Calculated properties

We ran DFT-r2SCAN on Ti2RhCu (P4/mmm, no. 123) and found that its formation enthalpy is -0.44 eV atom⁻¹.

When MgZrInAl (Pmmm, no. 47) is calculated with DFT-r2SCAN, the average net Bader charge per Mg atom is 1.49 e, the average net Bader charge per Zr atom is 0.73 e, the average net Bader charge per In atom is -1.38 e and the average net Bader charge per Al atom is -0.85 e.